DFT results

C vacancy near the 4H-SiC/nitrided SiO2 interface, polar faces, 6.4 Å into the 4H-SiC from interface 1, the Si face, (0001), of 4H-SiC against nitrided SiO2, at a site bonded to 4 Si
functional: DFT-HSE06
remark: one site in one model; this method missed its lab check
29Si isotropic hyperfine interaction at the main spin-bearing atom, charge state -1: -328.8 MHz

corundum-type gallia, Zn_i defect, +2 charge state, 1 × 10²⁰ defects per cm³, excluding phonon scattering by free carriers
functional: HSE06 (partly with r2SCAN force constants) + T-matrix and Boltzmann transport
remark: the same calculation in r2SCAN missed its lab check on dopants that give free carriers; the defect's scattering is probably a little low
mean phonon-defect scattering rate at 1.5 THz (force-constant perturbation only): 5.7 ns⁻¹
mean phonon-defect scattering rate at 2 THz (force-constant perturbation only): 21 ns⁻¹
mean phonon-defect scattering rate at 3 THz (force-constant perturbation only): 160 ns⁻¹
mean phonon-defect scattering rate at 4 THz (force-constant perturbation only): 150 ns⁻¹
mean phonon-defect scattering rate at 6 THz (force-constant perturbation only): 130 ns⁻¹
mean phonon-defect scattering rate at 8 THz (force-constant perturbation only): 210 ns⁻¹

amorphous GaZnO_x (Ga/Zn = 5/1), Zn atom (bonded to 4 O; 3.95 Å from the defect) at interstitial H (charge -1; as a hydroxyl; nearest metals Ga at 2.5 Å, Ga at 2.5 Å, Ga at 2.5 Å, Zn at 2.6 Å and Ga at 3.2 Å)
functional: HSE06 on r2SCAN geometries
remark: such values missed their lab check; a learned potential made the glass; metals trap two of the electrons
⁶⁷Zn quadrupole coupling constant (C_Q): -17.9 MHz

hydroxylated (-111) surface of monoclinic ZrO2 with 4.5 bridging OH groups per nm², O atom (bonded to C and Si, and to Zr of the surface; one of 3 alike) of intact adsorbed Si(OEt)4, surface concentration Γ = 0.75 nm⁻²
functional: r2SCAN on r2SCAN+rVV10 geometries
remark: a bond of the surface opens
net Bader charge of the oxygen atom in the ground state: -1.37 e
QTAIM charge of O in the presence of the core hole, including the hole's charge: -0.80 e
adsorbate Bader electron gain in the core-hole state (overstates charge transfer): 0.16
initial-state ΔBE(O 1s) range across like atoms (max − min): 0.25 eV

IGZO (R3m), Ce_In defect, ordered host, 1×10²⁰ defects per cm³ in charge state +1, excluding free-carrier scattering
functional: PBEsol (partly with r2SCAN force constants) + T-matrix and Boltzmann transport
remark: the same calculation in r2SCAN missed its lab check on dopants that give free carriers; the defect's scattering is probably a little low; the real, disordered material conducts heat much less well
κ_lat perpendicular to c at 300 K: 23.7 W m-1 K-1
κL ∥ c at 300 K: 15.9 W m-1 K-1

Si(111), with one H on each top Si atom, etch step (*Si)3Si(OCH3) + H2O(g) → (*Si)2Si(OCH3)(OH) + *SiH (H2O breaking the Si-Si back bond), 1.15 nm² cell
functional: RPBE//r2SCAN+rVV10
remark: not checked against measurements
E_ads = E(surface + reactant) − E(surface) − E(reactant): -0.03 eV
product energy minus the sum of the isolated reactant energies: 0.54 eV

substitutional nitrogen (N_O) with additional hydrogen near the a-SiO2/a-InGaZnO4 heterointerface, in the amorphous SiO2, 1.3 Å away from interface 1
functional: DFT-HSE06
remark: one site in one model; shallow levels aren't counted; the passivant doesn't stay bonded at the defect
equilibrium trap charge state with EF at Ev of a-InGaZnO4: 1 e
stable charge state at the CBM of amorphous InGaZnO4: 0.00 e

initially clean NiSi(010) (Pnma setting, b the shortest axis) after adsorption of 14.2 O/nm², removal of one surface atom as NiO(g), periodic surface cell, 1.13 nm² in area
functional: r2SCAN+rVV10
remark: not checked against measurements; a rebuilt layer, which a real surface needn't reach; an upper bound; the starting surface has a lower form
removal energy at the easiest site found, with any ligands taken from the surface: 8.16 eV

Cu2O(s) (Pn-3m), etch reaction 1/2 Cu2O(s) + HCl(g) + PMe3(g) → CuCl(PMe3)(g) + 0.5 H2O(g)
functional: RPBE//r2SCAN+rVV10
remark: only r2SCAN+rVV10 has a lab check's verdict
overall reaction energy per removed atom: -1.23 eV

amorphous In-Ga oxide (In:Ga = 1:1), O atom (neighbours Ga at 1.86 Å (which has 4 O), Ga at 1.95 Å (6 O), In at 2.09 Å (6 O); 2.39 Å from the defect) at interstitial H (charge -1; as H on metal; nearest metals Ga at 1.5 Å, In at 2.0 Å, In at 2.8 Å, Ga at 3.1 Å and In at 3.5 Å)
functional: DFT-r2SCAN
remark: not checked against measurements; a learned potential made the glass; usually not the lowest form at this charge; without the cell's charged background, about 0.2 eV higher per unit of positive charge; with the core hole its sign may differ
initial-state oxygen 1s core-electron binding energy minus its mean value in the film without defects: -0.72 eV
ΔEB(O 1s, initial state) with respect to the same site in the defect-free cell: -0.81 eV

Rh(hfac)(CO)2* → Rh(CF3C(O)CC(CF3)O)(CO)2* + H* step on a rhodium(211) surface precovered with 5.6 oxygen atoms per nm², 1.78 nm² cell, hfac: hexafluoroacetylacetonate
functional: RPBE//rev-vdW-DF2
remark: it binds differently on the clean surface
transition-state destabilisation relative to the clean surface, both energies referenced to the gas (positive = less stable): 2.08 eV

isolated Zn adatom at the A-type step (square microfacet) of Ir(111)
functional: DFT-PBEsol
E(step foot) − E(terrace): -1.123 eV

germanium, nearest-neighbor B_Ge–V_Ge pair, net magnetization 1 μB (q = -2), 0 μB (q = -3)
functional: HISS + one-dimensional multiphonon theory with HSE06 coupling
remark: the pair isn't bound at some charges; other routes probably dominate; such values missed their lab check badly, and real capture can be far faster
electron capture cross section by direct multiphonon emission at 300 K for the defect in charge state -2: 1.1e-16 cm²

tantalum monocarbide (Fm-3m), vacancy-mediated osmium diffusion, substitutional on the C site, paired with V_C
functional: PBEsol on r2SCAN geometries
remark: not checked against measurements
Eb(solute–vacancy), with Eb > 0 for attraction: 0.12 eV

fivefold site on the (01-12) surface of GaF3, ligand transfer F* + AlCl3 → Cl* + AlFCl2, which hands Cl to a top Ga atom (originally bonded to 5 F), periodic surface cell, 2.01 nm² in area
functional: RPBE//r2SCAN+rVV10
remark: not checked against measurements; the ligand ends on another atom
reaction energy from the separated reactants to the separated products: -0.34 eV

amorphous Ru70Ta30 with one added Ta atom, initial guess: largest voids, structure relaxed, mean across sites
functional: PBEsol on r2SCAN geometries
remark: not checked against measurements; a learned potential made the glass
dissolution energy relative to bulk Ta: -0.29 eV